{"compound": "In5GaSe3S3", "space_group": "#156", "method": "MACE-MPA-0+D3(BJ) (machine-learned potential)", "bulk modulus [GPa]": 29}
{"compound": "Li3Lu3Se5S", "space_group": "#8", "method": "PET-MAD-S 1.6 (machine-learned potential)", "bulk modulus [GPa]": 46}
{"compound": "ZrTaAg", "space_group": "P4/nmm", "method": "PET-OMat-S (machine-learned potential)", "bulk modulus [GPa]": 120}
{"compound": "Ti2MoAl", "space_group": "P4/mmm", "method": "MACE-MPA-0 (machine-learned potential)", "bulk modulus [GPa]": 138}
{"compound": "Ca2ZnCu11Ge4", "space_group": "#139", "method": "PET-OMat-S (machine-learned potential)", "bulk modulus [GPa]": 92}
{"compound": "H8N2IBr", "space_group": "#99", "method": "LDA", "bulk modulus [GPa]": 19}
{"compound": "Ga12Sn3Sb6TeS2", "space_group": "#42", "method": "GGA-PBEsol", "bulk modulus [GPa]": 47}
{"compound": "Rb2SrZn2Se3S", "space_group": "#8", "method": "MACE-MPA-0 (machine-learned potential)", "bulk modulus [GPa]": 20}
{"compound": "Hf3ZrSe4H8", "space_group": "#160", "method": "PET-OMAD-S (machine-learned potential)", "bulk modulus [GPa]": 130}
{"compound": "YIn2Sc3Pd6", "space_group": "Immm", "method": "PET-MAD-S 1.6 (machine-learned potential)", "bulk modulus [GPa]": 102}
{"compound": "Au6Cu3Ga2", "space_group": "#2", "method": "GGA-PBEsol", "bulk modulus [GPa]": 148}
{"compound": "La4InGa3", "space_group": "#166", "method": "PET-MAD-S 1.6 (machine-learned potential)", "bulk modulus [GPa]": 48}
{"compound": "Cd2Zn3S4Se", "space_group": "Imm2", "method": "GGA-PBEsol", "bulk modulus [GPa]": 69}
{"compound": "MgY2Zn2Cd2", "space_group": "C2/m", "method": "r²SCAN", "bulk modulus [GPa]": 64}
{"compound": "Sc2NiIn", "space_group": "P4/mmm", "method": "GGA-PBEsol", "bulk modulus [GPa]": 92}
{"compound": "Fe15GaAl4", "space_group": "#123", "method": "GGA-PBEsol", "bulk modulus [GPa]": 181}
{"compound": "Y2Rh2Au", "space_group": "P4/mbm", "method": "MACE-MPA-0 (machine-learned potential)", "bulk modulus [GPa]": 106}
{"compound": "Ba2AuO2I", "space_group": "#166", "method": "MACE-MPA-0 (machine-learned potential)", "bulk modulus [GPa]": 39}
{"compound": "ScHI2", "space_group": "#160", "method": "rVV10", "bulk modulus [GPa]": 31}
{"compound": "Hf3Ti2C2N3", "space_group": "#44", "method": "PET-OMat-S (machine-learned potential)", "bulk modulus [GPa]": 244}
{"compound": "Cr3Pd2", "space_group": "#139", "method": "GGA-PBEsol", "bulk modulus [GPa]": 235}
{"compound": "Hf4Zr2CO2", "space_group": "#12", "method": "SevenNet-0 (machine-learned potential)", "bulk modulus [GPa]": 158}
{"compound": "Au2Cu3InSn6", "space_group": "#164", "method": "GGA-PBEsol", "bulk modulus [GPa]": 81}
{"compound": "Ti4Mo", "space_group": "P21/m", "method": "MACE-MPA-0 (machine-learned potential)", "bulk modulus [GPa]": 102}